DFT results

At the SCAN+rVV10 level, RuWO4 (Cmmm) (1/1 superlattice) shows a ΔHf of -1.73 eV/atom.

At the LAK level, NiPdSi (P4/nmm) shows a density of states within about 0.4 eV of the Fermi energy of 0.168 states/eV per atom.

At the r2SCAN level, Hf2Zr2FeCoNi2 (Amm2) (2/2 superlattice) shows a volume per atom of 16.0 A^3/atom.

At the PBEsol level, Hf2OsAl3 (P6_3/mmc) shows a ΔHf of -0.56 eV/atom.

At the PBEsol level, Ba2CPNIBr (Pm) (2/2 superlattice) shows a volume per atom of 31.2 A^3/atom.

According to r2SCAN+rVV10, a sheet of NpO2F2 has a maximum atom-resolved spin moment of 1.107 Bohr magnetons.

According to r2SCAN+rVV10, MnNiSeS (Pmm2) (1/1 superlattice) has a volume per atom of 17.1 A^3/atom.

According to PBEsol, Cu2InGaO4 (R-3m) (2/2 superlattice) has a ΔHf of -1.25 eV/atom.

At the PET-OMat-S (machine-learned potential) level, Zn4TeSSe2 (P2221) (2 + 2 superlattice) shows a polycrystalline shear modulus in the Voigt-Reuss-Hill approximation of 26.64 GPa, a Young's modulus E in the Hill approximation of 68.65 GPa, a polycrystalline Poisson's ratio ν (Hill average) of 0.289, a longitudinal sound velocity vl (polycrystalline) of 4.243 km/s, a transverse elastic wave velocity in the polycrystal of 2.313 km/s and a Debye temperature ΘD from the average sound velocity of 265.8 K.

At the PBEsol level, VCrPt2 (P4/mmm) (4/4 superlattice) shows a density of states within about 0.4 eV of the Fermi energy of 1.015 states/eV per atom, a near-EF spin polarization of 15.40 % and a maximum atom-resolved spin moment of 0.779 Bohr magnetons.

At the MVS level, IrGe (Pnma) shows a density of states within about 0.4 eV of the Fermi energy of 0.461 states/eV per atom.

At the HSE06 level, PtPdNiAl (Pmmm) shows a volume per atom of 13.7 A^3/atom.